Computed values

CoIn4 (Pm-3m); HSE06 hybrid DFT; near-Fermi-level density of states (DOS, window half-width ≈ 0.4 eV): 0.345 states/eV per atom; arithmetic mean of the Voigt and Reuss shear moduli: 20.12 GPa; Young's modulus (Voigt–Reuss–Hill average): 54.42 GPa; elastic stiffness constant C11: 140.0 GPa; elastic stiffness constant C12: 21.91 GPa; elastic stiffness constant C44: 7.80 GPa
edgarite (FeNb3S6) (P6322), Zn_Fe center, 1 of 4 replaced; DFT (PBEsol); near-Fermi-level density of states (DOS, window half-width ≈ 0.4 eV): 0.323 states/eV per atom; spin polarization around the Fermi energy: 7.20 %; total spin magnetic moment of the cell: 2.002 μB; maximum atom-resolved spin moment: 0.580 μB
LaSiZn (P-6m2), (11-20) facet, t_film = 10.4 Å; GAM; near-Fermi-level density of states (DOS, window half-width ≈ 0.2 eV): 0.816 states/eV per atom
Zr5Ti3N8 (Cmm2); HSE06 hybrid DFT; near-Fermi-level density of states (DOS, window half-width ≈ 0.4 eV): 0.308 states/eV per atom